At the r2SCAN + T-matrix and Boltzmann transport level, silicon-site gold in 4H-SiC (4H, Si(h) site, charge state -1, 2 unpaired electrons, free-carrier scattering neglected, directionally averaged) (remark: this method missed its lab check on dopants that give free carriers; the defect's scattering is probably a little low; leaves out scattering by the defect's spin or reorientation; the force constants are rough; sensitive to a small gap between the defect's levels) shows a k_L (300 K, defect conc. 1e17 cm⁻³) of 419 W m⁻¹ K⁻¹, a lattice component of the thermal conductivity at room temperature with 1 × 10¹⁸ defects per cm³ of 372 W m⁻¹ K⁻¹, a phononic thermal conductivity at room temperature with 1 × 10¹⁹ defects per cubic centimetre of 242 W m⁻¹ K⁻¹ and a phonon thermal conductivity at room temperature and a defect density of 1 × 10²⁰ cm⁻³ of 87.5 W m⁻¹ K⁻¹.